Q: What does r2SCAN meta-GGA give for an O atom (bonded to 1 In, 1 Ga and 1 Zn; 3.48 Å from the defect) at an O vacancy holding one H (charge -1; as H on metal; the missing O was bonded to 2 In and 1 Zn; nearest metals Zn at 1.4 Å, Ga at 1.5 Å, In at 2.4 Å, Zn at 2.9 Å and Zn at 3.5 Å) in amorphous InGaZnO4 quenched at 3 K/ps (remark: such values missed their lab check; a learned potential made the glass; metals trap two of the electrons, and in HSE06 such forms are almost never as stable as charge +1)?
A: The nuclear quadrupole coupling constant C_Q of ¹⁷O is 5.18 MHz and the asymmetry parameter of the nuclear quadrupole interaction is 0.28.